Simulation summary

r²SCAN gives intermetallic Hf2Zn3Ga [Fmmm, No. 69] an elastic constant C11 of 201 GPa, an elastic constant C12 of 81.0 GPa, an elastic constant C13 of 84.2 GPa, an elastic constant C22 of 244 GPa, an elastic constant C23 of 61.6 GPa and an elastic constant C33 of 235 GPa.